Relaxed structures from a DFT study of an O vacancy near the interface of Al2SiO5 on GaN(0001)

They can include metastable forms and reference structures, such as a clean host or a free molecule. Learned potentials proposed many of the starting structures, and made any amorphous part.

A periodic cell (Al30Ga75H4N75O75Si15), relaxed in r2SCAN:
274
Lattice="11.4785 0 0 -0.4415 11.47 0 0.5053 -0.5656 23.5528" pbc="T T T"
N 3.59 0.936 0.029
N 7.243 8.621 0.035
N 1 10.148 0.034
N 0.473 1.674 0.054
N 2.704 3.973 0.081
N 8.081 5.565 0.066
N 10.287 7.857 0.056
N 9.385 10.885 0.072
Ga 8.46 0.738 0.492
Ga 5.388 1.507 0.496
Ga 7.577 3.746 0.545
Ga 3.647 7.543 0.544
Ga 10.689 3.011 0.65
Ga 4.517 4.527 0.578
Ga 1.427 5.305 0.635
Ga 9.879 6.019 0.616
Ga 6.702 6.84 0.622
Ga 5.856 9.847 0.565
Ga 2.82 10.569 0.599
Ga 2.247 2.204 0.694
Ga 0.591 8.342 0.653
Ga 8.941 9.094 0.721
Ga -0.327 11.391 0.718
N 8.473 0.701 2.474
N 5.402 1.458 2.475
N 7.603 3.751 2.509
N 4.518 4.508 2.546
N 3.624 7.57 2.533
N 5.853 9.893 2.528
N 2.296 2.203 2.617
N 10.692 2.989 2.592
N 1.433 5.303 2.583
N 9.831 6.049 2.569
N 6.728 6.82 2.577
N 0.568 8.343 2.585
N 8.952 9.111 2.636
N 2.763 10.63 2.557
N -0.342 11.39 2.634
Ga 6.719 0.201 3.177
Ga 3.652 0.938 3.204
Ga 8.912 2.479 3.181
Ga 5.84 3.239 3.17
Ga 2.761 4.008 3.203
Ga 11.147 4.775 3.221
Ga 8.05 5.534 3.186
Ga 4.954 6.295 3.178
Ga 1.89 7.071 3.236
Ga 10.279 7.826 3.234
Ga 7.16 8.603 3.209
Ga 4.086 9.35 3.181
Ga 1.007 10.126 3.238
Ga 9.351 10.912 3.228
Ga 0.531 1.713 3.258
N 6.723 0.197 5.139
N 8.925 2.475 5.134
N 5.842 3.24 5.126
N 8.053 5.531 5.14
N 4.953 6.294 5.135
N 4.077 9.36 5.144
N 3.641 0.945 5.163
N 0.538 1.709 5.202
N 2.755 4 5.161
N 11.148 4.766 5.165
N 1.875 7.071 5.178
N 10.273 7.838 5.178
N 7.16 8.602 5.159
N 0.992 10.133 5.184
N 9.364 10.907 5.173
Ga 11.575 -0.079 5.834
Ga 8.483 0.709 5.814
Ga 5.401 1.474 5.803
Ga 2.314 2.22 5.817
Ga 10.681 2.987 5.807
Ga 7.602 3.747 5.79
Ga 4.525 4.514 5.795
Ga 1.437 5.279 5.801
Ga 9.819 6.045 5.787
Ga 6.716 6.804 5.776
Ga 3.651 7.573 5.798
Ga 0.562 8.351 5.827
Ga 8.929 9.112 5.794
Ga 5.835 9.879 5.794
Ga 2.761 10.631 5.82
N 7.606 3.744 7.734
N 1.442 5.28 7.748
N 9.834 6.046 7.725
N 6.71 6.798 7.72
N 3.651 7.567 7.742
N 8.935 9.108 7.744
N 5.828 9.878 7.749
N 11.567 -0.086 7.798
N 8.491 0.71 7.765
N 5.392 1.486 7.756
N 2.302 2.214 7.784
N 10.68 2.986 7.758
N 4.523 4.51 7.751
N 0.577 8.366 7.778
N 2.751 10.628 7.784
Ga 6.715 0.206 8.365
Ga 3.644 0.939 8.412
Ga 0.515 1.71 8.397
Ga 2.765 4.011 8.398
Ga 11.153 4.769 8.364
Ga 8.053 5.53 8.359
Ga 4.954 6.287 8.41
Ga 1.896 7.064 8.391
Ga 10.278 7.834 8.357
Ga 7.162 8.579 8.352
Ga 4.067 9.333 8.419
Ga 9.342 10.884 8.426
Ga 8.913 2.502 8.453
Ga 5.862 3.269 8.45
Ga 0.992 10.148 8.469
N 6.695 0.22 10.304
N 11.171 4.764 10.319
N 8.082 5.565 10.26
N 1.906 7.059 10.326
N 10.322 7.836 10.29
N 7.15 8.573 10.287
N 3.631 0.928 10.38
N 0.496 1.702 10.362
N 8.926 2.5 10.411
N 5.859 3.278 10.402
N 2.747 4.009 10.368
N 4.943 6.266 10.373
N 4.06 9.303 10.373
N 9.3 10.87 10.403
N 0.982 10.179 10.491
Ga 9.829 6.061 10.835
Ga 5.398 1.496 10.938
Ga 2.276 2.212 10.879
Ga 6.732 6.775 10.889
Ga 0.589 8.328 10.937
Ga 5.843 9.868 10.852
Ga 11.479 -0.057 11.025
Ga 8.426 0.735 10.979
Ga 10.677 3.015 10.976
Ga 4.518 4.5 11.044
Ga 1.439 5.303 10.951
Ga 8.915 9.027 10.985
Ga 3.649 7.525 11.118
Ga 2.819 10.608 11.101
Ga 7.641 3.848 11.36
H 9.036 8.71 12.474
O 5.975 10.137 12.621
O 9.88 5.823 12.719
O 6.831 6.499 12.716
O 5.31 1.617 12.846
O 2.175 2.097 12.752
O 0.98 8.167 12.752
O 11.062 0.367 12.901
O 8.234 0.872 12.896
O 11.074 3.179 12.892
O 4.163 4.117 12.926
O 1.228 5.435 12.864
O 3.593 7.094 12.909
O 3.308 10.476 12.88
Al 8.249 5.529 13.428
Al 0.561 1.79 13.515
Al 11.16 4.858 13.466
Al 3.775 2.245 13.606
Al 6.748 1.262 13.807
Al 2.173 6.65 13.786
Al 9.53 0.086 13.877
Si 6.462 9.925 14.086
O 8.118 9.997 14.07
Si 0.565 8.799 14.176
Al 6.353 7.017 14.365
Si 2.855 10.808 14.367
Si 4.283 4.736 14.45
O 10.507 8.919 14.457
O 1.346 10.179 14.45
O 3.37 0.905 14.678
O 8.139 7.032 14.656
O 8.744 4.475 14.762
O 5.927 8.622 14.824
O 6.436 -0.2 14.949
O 5.559 5.566 14.871
Al 8.887 8.591 14.903
O 7.024 2.445 14.998
O 4.058 3.234 15.146
O 2.961 5.507 15.097
O 1.145 7.516 15.081
O 0.7 1.703 15.197
O 11.189 5.225 15.258
O 9.63 0.69 15.456
O 3.599 10.304 15.818
Si 9.721 4.742 15.957
Al 0.097 6.716 16.436
Si 6.66 2.478 16.53
O 8.719 9.232 16.459
Al 5.613 -0.348 16.612
Al 1.063 0.8 16.563
O 5.308 1.516 16.784
Al 3.587 2.405 16.752
O 10.068 3.334 16.764
O 1.79 3.489 16.924
O 9.662 6.088 16.914
O 0.768 10.554 16.855
Al 9.489 1.403 16.973
Al 2.793 5.042 16.953
O 6.597 3.92 17.189
O 2.679 0.965 17.312
O 1.468 6.157 17.417
O 11.166 8.113 17.415
Al 2.667 10.629 17.384
O 7.761 1.629 17.469
Al 11.698 3.238 17.608
O 6.534 10.186 17.647
O 3.891 6.61 17.675
O 6.71 6.776 17.66
O 11.295 1.387 17.845
O 4.006 3.88 17.754
Si 8.148 9.728 17.827
Si 0.391 9.407 17.96
O 9.34 -0.258 18.248
Al 8.416 6.739 18.203
O 2.032 9.048 18.179
O 4.224 10.825 18.188
Al 2.41 7.312 18.442
Si 5.335 6.912 18.477
Al 5.567 4.096 18.584
O 8.367 8.459 18.825
O 11.286 4.123 19.037
Al 10.745 0.161 19.238
O 5.013 8.332 19.201
Al 5.464 10.084 19.18
O 11.229 10.196 19.18
Al 7.54 1.728 19.348
O 8.815 5.322 19.256
O 9.156 2.551 19.394
O 5.407 5.61 19.522
O 6.202 2.818 19.608
Si 9.764 4.096 19.611
O 7.087 0.069 19.917
O 2.067 6.964 20.049
O 10.687 0.912 20.886
O 5.352 10.031 21.057
O 10.152 3.805 21.235
O 1.74 -0.367 21.285
O 7.669 1.964 21.311
O 1.418 2.58 21.304
O 2.335 4.736 21.31
O 9.391 7.323 21.285
O 6.356 7.517 21.337
O 8.046 9.877 21.328
O 4.615 2.617 21.396
O 0.242 8.65 21.442
O 2.934 9.051 21.354
Al 9.442 2.148 21.524
Si 6.246 2.935 21.502
O 6.7 4.48 21.474
Al 5.683 5.889 21.493
O 0.266 6.021 21.457
Si 2.439 6.364 21.492
O 4.066 6.696 21.482
Si 6.753 10.815 21.46
Al 0.468 4.242 21.6
Al 4.615 8.457 21.551
Al 7.934 8.159 21.685
Al 0.834 0.999 21.751
Al 3.057 3.211 21.788
Si 1.524 9.599 21.811
Si 10.874 7.321 21.851
H 4.044 0.369 22.561
H 8.548 5.017 22.599
H 9.898 10.24 22.606
N 7.177 -0.329 23.238
N 9.471 1.947 23.416
N 6.323 2.7 23.402
N 2.324 6.533 23.362
N 11.696 4.179 23.52
N 5.483 5.727 23.516
N 4.634 8.751 23.498

A periodic cell (Al30Ga75H4N75O75Si15, charge +1, net moment 1 μB), relaxed in r2SCAN:
274
Lattice="11.4785 0 0 -0.4415 11.47 0 0.5053 -0.5656 23.5528" pbc="T T T"
N 3.592 0.927 0.031
N 7.242 8.615 0.043
N 0.997 10.139 0.036
N 0.476 1.667 0.061
N 2.707 3.965 0.081
N 8.082 5.556 0.072
N 10.285 7.848 0.056
N 9.385 10.876 0.077
Ga 8.46 0.725 0.501
Ga 5.39 1.501 0.494
Ga 3.647 7.533 0.547
Ga 7.576 3.74 0.556
Ga 4.521 4.518 0.573
Ga 1.427 5.296 0.632
Ga 9.88 6.011 0.616
Ga 6.704 6.831 0.625
Ga 5.854 9.839 0.57
Ga 2.818 10.559 0.599
Ga 2.252 2.196 0.693
Ga 10.696 3.003 0.661
Ga 0.589 8.332 0.653
Ga 8.943 9.083 0.725
Ga -0.327 11.382 0.72
N 8.475 0.687 2.484
N 5.404 1.446 2.478
N 7.604 3.74 2.52
N 4.521 4.495 2.547
N 3.625 7.557 2.539
N 5.854 9.88 2.535
N 2.299 2.191 2.619
N 10.696 2.978 2.603
N 1.434 5.291 2.584
N 9.833 6.037 2.573
N 6.731 6.808 2.583
N 0.568 8.329 2.588
N 8.954 9.097 2.643
N 2.763 10.616 2.56
N -0.34 11.377 2.638
Ga 6.72 0.187 3.176
Ga 3.653 0.924 3.199
Ga 8.915 2.465 3.181
Ga 5.84 3.227 3.169
Ga 2.762 3.996 3.198
Ga 11.149 4.765 3.223
Ga 8.053 5.524 3.188
Ga 4.956 6.282 3.176
Ga 1.891 7.059 3.235
Ga 10.281 7.813 3.236
Ga 7.163 8.59 3.211
Ga 4.087 9.337 3.181
Ga 1.008 10.112 3.237
Ga 9.355 10.896 3.229
Ga 0.535 1.698 3.257
N 6.726 0.178 5.143
N 8.928 2.458 5.141
N 5.843 3.224 5.132
N 8.057 5.516 5.15
N 4.958 6.28 5.139
N 4.08 9.343 5.149
N 3.641 0.927 5.162
N 0.542 1.69 5.205
N 2.756 3.985 5.162
N 11.15 4.753 5.172
N 1.879 7.056 5.183
N 10.276 7.821 5.187
N 7.164 8.584 5.167
N 0.994 10.115 5.188
N 9.368 10.887 5.178
Ga 11.579 -0.097 5.833
Ga 8.487 0.686 5.805
Ga 5.401 1.452 5.79
Ga 2.318 2.204 5.81
Ga 10.688 2.971 5.797
Ga 7.605 3.73 5.781
Ga 4.524 4.502 5.786
Ga 1.441 5.265 5.797
Ga 9.822 6.03 5.79
Ga 6.719 6.788 5.777
Ga 3.655 7.556 5.798
Ga 0.566 8.335 5.828
Ga 8.932 9.094 5.797
Ga 5.838 9.86 5.793
Ga 2.762 10.612 5.816
N 5.39 1.458 7.748
N 7.609 3.722 7.742
N 4.522 4.498 7.75
N 1.446 5.264 7.75
N 9.834 6.029 7.742
N 6.717 6.775 7.735
N 3.66 7.545 7.75
N 11.569 -0.108 7.804
N 8.497 0.682 7.763
N 2.307 2.195 7.783
N 10.691 2.967 7.756
N 0.58 8.347 7.786
N 8.936 9.087 7.755
N 5.834 9.855 7.756
N 2.752 10.605 7.786
Ga 8.057 5.51 8.345
Ga 6.718 0.185 8.353
Ga 3.641 0.914 8.405
Ga 0.523 1.687 8.39
Ga 8.93 2.467 8.41
Ga 5.845 3.24 8.403
Ga 2.765 3.992 8.388
Ga 11.162 4.749 8.357
Ga 4.961 6.269 8.418
Ga 1.903 7.046 8.389
Ga 10.283 7.822 8.36
Ga 7.165 8.557 8.359
Ga 4.07 9.315 8.417
Ga 9.348 10.86 8.431
Ga 0.996 10.129 8.471
N 6.7 0.204 10.291
N 11.18 4.744 10.321
N 8.088 5.52 10.287
N 1.918 7.041 10.329
N 10.323 7.819 10.303
N 7.153 8.536 10.305
N 3.629 0.904 10.377
N 0.499 1.68 10.361
N 8.946 2.464 10.389
N 5.837 3.247 10.372
N 2.753 3.989 10.362
N 4.963 6.244 10.397
N 4.065 9.284 10.376
N 9.301 10.846 10.421
N 0.984 10.161 10.502
Ga 9.855 6.041 10.823
Ga 5.845 9.85 10.844
Ga 5.389 1.454 10.935
Ga 2.28 2.192 10.873
Ga 1.454 5.286 10.947
Ga 6.741 6.75 10.925
Ga 0.602 8.309 10.943
Ga 11.483 -0.075 11.037
Ga 8.423 0.698 10.986
Ga 10.699 2.995 10.973
Ga 4.506 4.486 11.049
Ga 8.915 9.006 11.005
Ga 7.618 3.764 11.072
Ga 3.657 7.513 11.123
Ga 2.822 10.585 11.111
H 8.977 8.647 12.493
O 6.021 10.197 12.597
O 2.179 2.112 12.743
O 9.918 5.825 12.718
O 5.311 1.636 12.83
O 6.923 6.427 12.77
O 1.014 8.148 12.757
O 11.056 0.386 12.905
O 8.232 0.936 12.893
O 11.071 3.177 12.891
O 4.182 4.128 12.929
O 1.259 5.428 12.86
O 3.627 7.091 12.918
O 3.339 10.452 12.883
Al 0.576 1.793 13.517
Al 11.206 4.845 13.47
Al 3.775 2.255 13.607
Al 8.407 5.848 13.605
Al 6.735 1.285 13.811
Al 2.187 6.664 13.785
Al 9.524 0.168 13.895
Si 6.464 9.969 14.074
O 8.123 10.065 14.076
Si 0.584 8.802 14.172
Al 6.31 7.044 14.384
O 10.519 8.916 14.416
O 1.355 10.188 14.43
Si 2.871 10.806 14.365
Si 4.275 4.747 14.459
O 3.38 0.904 14.654
O 8.122 7.196 14.744
O 8.72 4.577 14.76
O 5.895 8.661 14.775
O 6.428 -0.171 14.947
O 5.538 5.595 14.892
O 7.006 2.49 14.98
Al 8.921 8.737 14.968
O 4.047 3.245 15.145
O 2.952 5.518 15.098
O 1.153 7.525 15.085
O 0.718 1.72 15.195
O 11.187 5.236 15.249
O 9.629 0.763 15.473
O 3.602 10.313 15.821
Si 9.724 4.76 15.966
Al 0.108 6.731 16.444
Si 6.643 2.5 16.52
O 8.81 9.422 16.494
Al 5.609 -0.32 16.624
Al 1.057 0.808 16.563
O 10.069 3.353 16.746
O 5.29 1.539 16.77
Al 3.571 2.429 16.765
O 0.767 10.56 16.839
O 1.799 3.508 16.923
O 9.665 6.107 16.912
Al 9.474 1.44 17.015
Al 2.802 5.065 16.968
O 6.595 3.939 17.183
O 2.673 0.976 17.305
O 7.727 1.627 17.447
O 1.47 6.173 17.426
O 11.16 8.13 17.4
Al 2.663 10.641 17.385
Al 11.706 3.25 17.606
O 3.889 6.621 17.677
O 6.712 6.794 17.653
O 6.532 10.204 17.655
O 11.303 1.406 17.843
O 4.01 3.896 17.762
Si 8.153 9.789 17.865
Si 0.381 9.424 17.953
Al 8.413 6.746 18.219
O 2.022 9.064 18.185
O 4.218 10.843 18.19
O 9.306 -0.188 18.32
Si 5.337 6.923 18.477
Al 2.412 7.331 18.455
Al 5.575 4.104 18.589
O 8.372 8.476 18.8
O 11.286 4.137 19.028
O 5.008 8.342 19.195
Al 5.449 10.096 19.19
O 11.211 10.219 19.163
Al 10.751 0.199 19.256
Al 7.551 1.725 19.342
O 9.167 2.552 19.305
O 8.815 5.322 19.251
O 5.418 5.622 19.519
O 6.216 2.824 19.605
Si 9.761 4.086 19.595
O 7.06 0.08 19.934
O 2.064 6.962 20.056
O 10.691 0.927 20.905
O 5.342 10.027 21.066
O 10.146 3.782 21.218
O 1.734 -0.377 21.285
O 7.701 1.987 21.293
O 1.426 2.575 21.303
O 2.333 4.734 21.312
O 9.383 7.325 21.282
O 6.353 7.521 21.339
O 8.038 9.874 21.322
O 4.626 2.63 21.391
O 0.237 8.642 21.439
O 2.931 9.043 21.36
Si 6.259 2.942 21.491
O 6.709 4.487 21.475
Al 5.688 5.89 21.496
O 0.249 6.008 21.453
Si 2.444 6.36 21.496
O 4.069 6.691 21.483
Si 6.744 10.809 21.465
Al 9.455 2.14 21.571
Al 0.466 4.235 21.594
Al 4.612 8.453 21.561
Al 7.931 8.158 21.696
Al 0.845 0.997 21.76
Al 3.063 3.211 21.786
Si 10.868 7.314 21.847
Si 1.519 9.59 21.812
H 4.045 0.358 22.563
H 8.546 5.005 22.604
H 9.897 10.231 22.611
N 7.179 -0.335 23.242
N 9.473 1.938 23.446
N 6.331 2.692 23.396
N 2.323 6.525 23.364
N 11.694 4.169 23.518
N 5.485 5.721 23.52
N 4.633 8.742 23.506

A periodic cell (Al30Ga75H4N75O75Si15, charge +2), relaxed in r2SCAN:
274
Lattice="11.4785 0 0 -0.4415 11.47 0 0.5053 -0.5656 23.5528" pbc="T T T"
N 3.587 0.921 0.033
N 7.235 8.61 0.048
N 0.989 10.132 0.038
N 0.471 1.661 0.066
N 2.703 3.959 0.081
N 8.076 5.548 0.079
N 10.277 7.841 0.056
N 9.377 10.87 0.082
Ga 8.452 0.714 0.51
Ga 5.384 1.496 0.493
Ga 3.64 7.526 0.546
Ga 7.568 3.736 0.566
Ga 4.517 4.51 0.568
Ga 1.42 5.289 0.625
Ga 9.875 6.004 0.613
Ga 6.699 6.826 0.626
Ga 0.58 8.326 0.649
Ga 5.846 9.833 0.571
Ga 2.81 10.553 0.596
Ga 2.247 2.191 0.69
Ga 10.694 2.997 0.668
Ga 8.938 9.076 0.725
Ga -0.333 11.375 0.719
N 8.47 0.68 2.495
N 5.399 1.441 2.483
N 7.598 3.734 2.534
N 3.619 7.55 2.541
N 5.848 9.873 2.539
N 2.294 2.185 2.62
N 10.691 2.971 2.613
N 4.516 4.488 2.551
N 1.428 5.285 2.583
N 9.826 6.03 2.578
N 6.727 6.801 2.59
N 0.562 8.322 2.589
N 8.948 9.091 2.646
N 2.757 10.609 2.561
N -0.346 11.37 2.64
Ga 6.713 0.179 3.174
Ga 3.646 0.916 3.193
Ga 8.909 2.459 3.183
Ga 5.833 3.221 3.171
Ga 2.755 3.99 3.19
Ga 11.145 4.761 3.219
Ga 8.048 5.518 3.191
Ga 4.95 6.277 3.171
Ga 1.885 7.053 3.23
Ga 10.276 7.807 3.232
Ga 7.158 8.585 3.208
Ga 4.08 9.33 3.178
Ga 1.003 10.104 3.233
Ga 9.352 10.888 3.227
Ga 0.532 1.689 3.253
N 6.72 0.169 5.147
N 5.839 3.219 5.148
N 4.952 6.276 5.141
N 3.634 0.918 5.162
N 0.539 1.681 5.207
N 8.922 2.452 5.156
N 2.749 3.978 5.161
N 11.146 4.749 5.175
N 8.052 5.509 5.167
N 1.874 7.05 5.185
N 10.271 7.817 5.19
N 7.159 8.579 5.171
N 4.074 9.336 5.152
N 0.988 10.108 5.189
N 9.365 10.878 5.181
Ga 11.575 -0.106 5.83
Ga 8.483 0.671 5.794
Ga 5.391 1.438 5.778
Ga 2.314 2.196 5.804
Ga 10.692 2.965 5.784
Ga 7.6 3.724 5.78
Ga 4.512 4.501 5.774
Ga 1.438 5.26 5.791
Ga 9.824 6.027 5.781
Ga 6.709 6.787 5.768
Ga 3.649 7.552 5.795
Ga 0.562 8.33 5.824
Ga 8.927 9.087 5.796
Ga 5.831 9.851 5.791
Ga 2.756 10.604 5.812
N 5.378 1.442 7.744
N 4.508 4.5 7.748
N 1.441 5.26 7.749
N 9.837 6.027 7.745
N 6.709 6.777 7.738
N 11.563 -0.116 7.809
N 8.495 0.663 7.762
N 2.305 2.188 7.785
N 10.699 2.961 7.753
N 7.604 3.715 7.788
N 3.657 7.539 7.754
N 0.577 8.342 7.788
N 8.929 9.078 7.762
N 5.829 9.849 7.76
N 2.746 10.596 7.787
Ga 6.713 0.175 8.348
Ga 8.062 5.541 8.303
Ga 3.628 0.899 8.404
Ga 0.527 1.674 8.388
Ga 8.957 2.43 8.358
Ga 5.797 3.22 8.35
Ga 2.751 3.987 8.386
Ga 11.164 4.744 8.352
Ga 4.954 6.268 8.422
Ga 1.899 7.042 8.386
Ga 10.285 7.824 8.36
Ga 7.158 8.558 8.366
Ga 4.064 9.309 8.418
Ga 9.349 10.845 8.436
Ga 0.992 10.121 8.473
N 6.698 0.204 10.284
N 11.181 4.737 10.317
N 8.091 5.524 10.299
N 1.915 7.037 10.328
N 10.316 7.817 10.308
N 7.147 8.525 10.32
N 3.621 0.896 10.379
N 0.492 1.672 10.362
N 8.954 2.45 10.398
N 5.811 3.237 10.374
N 2.751 3.982 10.362
N 4.969 6.237 10.408
N 4.063 9.28 10.379
N 9.294 10.841 10.434
N 0.977 10.157 10.509
Ga 7.603 3.738 10.595
Ga 9.878 6.042 10.828
Ga 5.376 1.423 10.946
Ga 2.276 2.185 10.876
Ga 0.602 8.306 10.948
Ga 5.836 9.846 10.851
Ga 8.409 0.671 11.012
Ga 10.721 2.995 10.983
Ga 1.457 5.285 10.952
Ga 6.731 6.754 10.96
Ga 8.91 9 11.02
Ga 11.479 -0.081 11.053
Ga 4.481 4.498 11.07
Ga 3.649 7.513 11.126
Ga 2.814 10.574 11.124
H 8.949 8.615 12.504
O 6.051 10.272 12.586
O 2.173 2.12 12.742
O 9.929 5.813 12.712
O 5.311 1.651 12.823
O 6.966 6.369 12.793
O 1.014 8.138 12.758
O 11.043 0.398 12.911
O 8.227 0.986 12.9
O 11.065 3.176 12.893
O 4.188 4.13 12.935
O 1.265 5.422 12.86
O 3.629 7.077 12.914
O 3.354 10.426 12.886
Al 0.578 1.792 13.525
Al 11.219 4.839 13.483
Al 3.768 2.256 13.614
Al 8.474 5.952 13.661
Al 6.713 1.27 13.826
Al 2.189 6.664 13.792
Al 9.514 0.212 13.917
Si 6.464 9.981 14.065
O 8.125 10.095 14.08
Si 0.585 8.8 14.173
Al 6.308 7.033 14.399
O 10.517 8.905 14.402
O 1.351 10.189 14.415
Si 2.874 10.794 14.366
Si 4.265 4.746 14.472
O 3.383 0.892 14.635
O 5.871 8.659 14.71
O 8.72 4.617 14.753
O 8.115 7.262 14.779
O 5.53 5.593 14.903
O 6.419 -0.175 14.955
O 6.979 2.505 14.967
Al 8.933 8.796 15.004
O 4.03 3.244 15.147
O 2.946 5.523 15.103
O 1.156 7.528 15.087
O 0.726 1.728 15.199
O 11.185 5.247 15.249
O 9.621 0.809 15.491
O 3.597 10.309 15.826
Si 9.723 4.77 15.971
Si 6.626 2.505 16.513
Al 0.108 6.739 16.452
O 8.835 9.51 16.511
Al 5.601 -0.31 16.64
Al 1.045 0.811 16.57
O 10.072 3.367 16.741
O 5.27 1.547 16.763
Al 3.555 2.441 16.782
O 0.761 10.562 16.83
O 1.801 3.517 16.933
O 9.658 6.117 16.911
Al 9.461 1.474 17.048
Al 2.801 5.078 16.987
O 6.592 3.944 17.177
O 2.665 0.979 17.302
O 7.697 1.616 17.431
O 1.464 6.182 17.435
O 11.146 8.142 17.389
Al 2.653 10.645 17.388
Al 11.709 3.256 17.616
O 6.704 6.802 17.649
O 3.881 6.625 17.683
O 6.522 10.209 17.663
O 11.303 1.414 17.849
O 4.013 3.906 17.768
Si 8.147 9.816 17.885
Si 0.368 9.433 17.95
Al 8.404 6.748 18.227
O 2.007 9.07 18.191
O 4.206 10.85 18.197
O 9.279 -0.158 18.361
Si 5.332 6.928 18.481
Al 2.406 7.341 18.467
Al 5.581 4.109 18.592
O 8.369 8.483 18.787
O 11.283 4.142 19.037
O 9.166 2.551 19.233
O 8.807 5.317 19.246
O 4.997 8.345 19.199
Al 5.434 10.101 19.201
O 11.194 10.23 19.155
Al 10.744 0.213 19.267
Al 7.553 1.717 19.336
O 5.421 5.626 19.52
O 6.222 2.825 19.605
Si 9.749 4.076 19.585
O 7.036 0.084 19.944
O 2.053 6.96 20.064
O 10.683 0.932 20.919
O 5.33 10.024 21.076
O 10.128 3.76 21.207
O 1.723 -0.384 21.286
O 7.716 1.996 21.28
O 1.424 2.569 21.302
O 2.324 4.73 21.312
O 9.371 7.325 21.281
O 6.345 7.521 21.343
O 8.027 9.873 21.322
O 4.628 2.638 21.389
O 0.227 5.996 21.45
O 0.228 8.635 21.439
O 2.924 9.036 21.365
Si 6.263 2.944 21.482
O 6.712 4.489 21.477
Al 5.686 5.888 21.496
Si 2.442 6.354 21.498
O 4.066 6.684 21.486
Si 6.733 10.805 21.47
Al 9.455 2.13 21.609
Al 0.456 4.227 21.582
Al 4.605 8.447 21.564
Al 7.922 8.158 21.701
Al 0.844 0.994 21.764
Al 3.061 3.208 21.783
Si 10.857 7.306 21.844
Si 1.51 9.582 21.812
H 4.043 0.352 22.564
H 8.535 4.993 22.61
H 9.887 10.227 22.616
N 7.173 -0.339 23.248
N 6.331 2.685 23.395
N 2.316 6.518 23.365
N 9.466 1.931 23.472
N 11.685 4.16 23.515
N 5.48 5.715 23.524
N 4.626 8.735 23.51
